DFT results

| Crystal | Case | Functional | ¹⁴N nuclear quadrupole coupling constant [MHz] | Spin-up minus spin-down electron count in the atom's Voronoi cell [electrons] |
|---|---|---|---|---|
| sinoite (disilicon dinitride oxide) | iron at the silicon position, charge 0, spin 2, about C1 symmetry, nucleus: N with 2 Si at 1.70 Å and 1 Fe at 1.88 Å, 1.88 Å from the atom with the most spin | r²SCAN on HSE06 geometries | -1.27 | 0.201 |